DFT results

amorphous phase of In-Ga-Zn-O with 10:1:1 cation stoichiometry, H atom (neighbours In at 1.87 Å (which has 5 O), In at 2.14 Å (4 O); nearest O at 2.56 and 2.77 Å) at an O vacancy holding one H (charge 0; as H on metal; the missing O was bonded to 3 In; nearest metals In at 2.1 Å, In at 2.1 Å, In at 3.1 Å, In at 3.7 Å and Ga at 3.7 Å) by r²SCAN (remark: a learned potential made the glass; it may ionize in a larger cell; this form is never the stable one in HSE06) → s-orbital spin population in the atom's PAW sphere 0.004 electrons
amorphous InGaZnO4 (cooled at 3 K/ps), Ga atom (bonded to 4 O; 3.55 Å from the defect) (the lower in coupling of 2 such) at interstitial H (charge +1; as a hydroxyl; nearest metals Zn at 2.4 Å, In at 2.7 Å, Zn at 2.9 Å, Ga at 3.0 Å and Zn at 3.0 Å) by LAK on r2SCAN geometries (remark: such values missed their lab check; a learned potential made the glass; includes a lasting rearrangement of the glass; the sign means little, as η is near 1) → nuclear quadrupole coupling constant C_Q of ⁷¹Ga -20.1 MHz
wz-AlN with a cation-site Lu concentration of 8.33%, (0001) thin film, +1% epitaxial strain, one Al44Lu4N48 SQS supercell, lowest unconstrained path found for ferroelectric switching of 48 f.u. by r2SCAN+rVV10 → transition-state cell volume normalized per cation site 22.18 Å3, (c/a)_TS 1.581, theoretical bandgap (at the transition state) 3.9 eV
amorphous In-Ga-Zn oxide (In:Ga:Zn = 1:3:2), O atom (bonded to 1 Ga and 2 Zn at 1.80 to 2.02 Å), defect-free, quenched sample 1 by r2SCAN with semicore states (remark: such values missed their lab check; a learned potential made the glass) → C_Q (e²qQ/h) of ¹⁷O 4.58 MHz
bare monoclinic HfO2(001), N atom (bonded to 2 H and C, and to Hf of the surface; donating an H bond to O) of intact adsorbed aniline, coverage 0.95 per nm² by r2SCAN ΔSCF on r2SCAN+rVV10 geometries (remark: its lab check passed, but had no case like this; the surface is metastable, as it has a lower form) → N 1s core ionization energy (relative to the vacuum level of the surface with no adsorbate, calibrated using one experimental peak) 405.77 eV
amorphous SiO2 surface with an OH density of 4.1 nm⁻², reaction O-H* + Mo(C6H6)2 → O-Mo(C6H6)(C6H6·H)* at a full inhibitor layer of (dimethylamino)trimethylsilane (bound by SiMe3(NMe2) + H* → SiC3H9* + C2H7N; 2.8 per nm²), 1.45 nm² slab cell, gas phase at 10 Pa by transition-state theory on HSE06-D3(BJ)//r2SCAN+rVV10 (remark: not checked against measurements; a spectator ligand has slipped on or left its metal; one patch of a glass that a learned potential made; the slab has a lower form; with estimated vibrations) → kB T² d ln k/dT for the reaction from the adsorbed state at 250 °C 3.53 eV, log10(k/s⁻¹) from the adsorbed state at 250 °C -22.0, log10 of the rate constant of the reverse reaction in s⁻¹ at 250 °C 4.0
CsCl-type NiAl Σ3 (111)[1-10] symmetric tilt boundary with interstitial B, areal solute density 7.04 atoms/nm² by PBEsol + Landauer transport (remark: the same calculation in r2SCAN missed its lab check on pure metals' clean boundaries; the solute changed the boundary's structure; may not be converged) → segregation-induced change in GB specific resistance 0.445 fΩ m², specific resistance 1.12 fΩ m², average probability of electron reflection 55.0 %, Landauer G/A 0.4886 ×10¹⁵ S/m²
gaseous ZrCp(NH2), name: amido(cyclopentadienyl)zirconium by binary-encounter-Bethe (BEB) theory on Hartree-Fock orbitals with an ωB97M-V threshold (remark: not checked against measurements; Hartree-Fock's electronic state may differ from DFT's) → total electron impact ionisation cross-section at 8 eV 0.884 Å², total electron impact ionisation cross-section at 10 eV 1.96 Å², total electron impact ionisation cross-section at 12 eV 3.52 Å², total electron impact ionisation cross-section at 15 eV 5.62 Å², total electron impact ionisation cross-section at 20 eV 9.41 Å², total electron impact ionisation cross-section at 30 eV 14.5 Å²
H-covered Si(001)-2×1 with rebonded SB steps, reaction H* + H* → H2(g) (recombinative desorption) at the two atoms of the upper terrace's last dimer (Ge-H and Ge-H), 4.73 nm² surface cell by r2SCAN+rVV10 → d(H–H) at the TS (bond formed) 0.93 Å, transition-state interatomic distance of the Ge–H bond broken in the reaction, smaller of two values 1.83 Å, TS bond length of the longer of the two Ge–H bonds that are cleaved 2.01 Å, minimum possible magnitude of the imaginary frequency at the saddle point 757 1/cm
rutile TiO2, Fe on the Ti site (FeTi), charge -2, spin 2, about D2h symmetry by PBEsol on HSE06 geometries → spin population summed over all Fe atoms 3.55 electrons, spin population summed over all O atoms 0.38 electrons, spin population summed over all Ti atoms 0.07 electrons
H loss from adsorbed cyclo[CH2CH2CH2CHCH] to give adsorbed cyclo[CH2CH2CHCHCH] and adsorbed H on Sc/Si-terminated ScSi(010) (axes ordered c < a < b) by harmonic transition-state theory on RPBE//rev-vdW-DF2 (remark: the program warned about an electronic state) → log10 of the rate constant of the forward reaction in s⁻¹ at 200 °C 5.7, log10 of the rate constant of the forward reaction in s⁻¹ at 300 °C 6.9, log10 of the rate constant of the forward reaction in s⁻¹ at 400 °C 7.9, log10(k_rev/s⁻¹) at 300 °C, per site at unit coverages 3.6, log10 γ at 300 °C, γ = reaction probability per gas-surface collision -10.8
freestanding (110)-oriented tetragonal ZrO2 (P42/nmc) thin film with a thickness of 6 cation layers, Miller indices referred to a 3.6 × 3.6 × 5.2 Å cell, under -1.5% biaxial strain, clean surfaces by r2SCAN+rVV10 (remark: not checked against measurements; it may have no barrier to the lower form; only metastable) → tensile (+) or compressive (−) surface stress along the cell's 5.01 Å axis 4.47 N/m, τ⊥ (surface stress normal to the 5.01 Å cell edge, tension positive) 6.25 N/m, magnitude of the surface stress fxy (x along the 5.01 Å cell edge) 0.04 N/m
OH⁻-mediated Si–O bond scission in the SiO2 model cluster Si(OH)2F-OSi(OH)3 in water, 1 further explicit water, etchant at 1 mol/L, associative path by PBE0-D3(BJ)/SMD//B3LYP-D4 (remark: this method missed its lab check; with so few waters the separated reactants lie too high, so the etchant seems too reactive) → Gibbs free energy barrier at 25 °C (largest rise from the reactants or any preceding minimum) 45.9 kJ mol⁻¹, log10 of the Eyring rate constant per bond (s⁻¹) at 25 °C and 1 M etchant 4.8
gas-phase dissociative electron attachment e⁻ + SrMe → Sr + CH3⁻ by CCSD(T)//ωB97X-D3(BJ) (remark: not checked against measurements) → thermochemical threshold at 0 K 1.28 eV
Si–N bond-breaking reaction between HF and Si(NH2)(OH)2-NH2 (silicon nitride in the cluster approximation) under aqueous conditions, with 3 extra explicit water molecules and 1 M etchant, via an associative route by LC-ωPBE-D3(BJ)/SMD//B3LYP-D4 (remark: this method missed its lab check) → ΔG of the reactant complex vs. separated reactants (25 °C) -16.9 kJ mol⁻¹, free energy of the Si–F bond-forming transition state TS1 relative to the isolated reactants at 25 °C 11.8 kJ mol⁻¹, G_rel of the intermediate (adduct, 25 °C, separated reactants as reference) -45.3 kJ mol⁻¹, Gibbs energy at 25 °C of the second transition state, where the silicon–nitrogen bond breaks, referenced to infinitely separated reactants -24.2 kJ mol⁻¹, ΔGPC relative to isolated reactants (T = 25 °C) -87.4 kJ mol⁻¹
an isolated pair of neutral Ne and S atoms, lowest electronic state found, spin-unrestricted by scalar-relativistic LDA (remark: unlike r2SCAN's) → twice the total spin projection (2S_z) at 0.2 Å 0.00, twice the total spin projection (2S_z) at 0.25 Å 0.00, twice the total spin projection (2S_z) at 0.3 Å 0.00, twice the total spin projection (2S_z) at 1.8 Å 0.00